Crystal, System, Theory, Remark, Segregation energy from bulk Si [eV], ΔE_seg (TiSi bulk → interface) [eV]
Ga_Si at the TiSi(010)/Si(110) interface, 0.8×10¹⁴ cm⁻², r²SCAN, the contact is strongly strained; the reference site may not be converged; an idealized interface; this method failed its lab check, -1.17, -1.10